Cr3Si in Pm-3n, -1% biaxial strain in the (111) plane by BLYP → electronic density of states near the Fermi level (within about 0.2 eV) 0.733 states/eV per atom, strain energy 3.019 meV atom⁻¹, mean in-plane normal stress in the tension-positive convention -4.343 GPa
tetragonal AlTa8 in I4/mmm, -1% biaxial strain in the (001) plane by DFT-PBEsol → electronic density of states near the Fermi level (within about 0.2 eV) 1.024 states/eV per atom, strain energy 2.055 meV atom⁻¹, mean in-plane normal stress in the tension-positive convention -2.094 GPa
tetragonal Ru2MoHf3 in P4/mmm by WC (remark: doubtful) → electronic density of states near the Fermi level (within about 0.2 eV) 0.644 states/eV per atom
tetragonal RhRu in P4/nmm by DFT (LDA) → electronic density of states near the Fermi level (within about 0.2 eV) 1.020 states/eV per atom, mean Fermi velocity ⟨vF⟩ 5.642 10⁵ m/s
tetragonal Fe2ErSi2 in I4/mmm, -1% biaxial strain in the (001) plane by DFT-PBEsol (remark: doubtful) → electronic density of states near the Fermi level (within about 0.2 eV) 2.109 states/eV per atom, strain energy -18.18 meV atom⁻¹
orthorhombic TaTi5 in Cmmm by DFT-r2SCAN → electronic density of states near the Fermi level (within about 0.2 eV) 1.990 states/eV per atom
monoclinic La2Al in C2/c by AM05 → electronic density of states near the Fermi level (within about 0.2 eV) 1.177 states/eV per atom
Ge3S2Se4 in P-3m1 by DFT (LDA) → electronic density of states near the Fermi level (within about 0.2 eV) 0.230 states/eV per atom
monoclinic AlIn2As3 in Cm, on the lattice of In2AlSb3 by DFT (LDA) → electronic density of states near the Fermi level (within about 0.2 eV) 0.379 states/eV per atom
hexagonal AuLaSi in P6_3mc by HISS+SOC (remark: doubtful) → electronic density of states near the Fermi level (within about 0.2 eV) 0.333 states/eV per atom
tetragonal Cu2AgSbSe4 in I-42m by DFT (LDA) → electronic density of states near the Fermi level (within about 0.2 eV) 0.177 states/eV per atom
rutile-type RuO2, +1.5% biaxial strain in the (110) plane by rSCAN → electronic density of states near the Fermi level (within about 0.2 eV) 0.532 states/eV per atom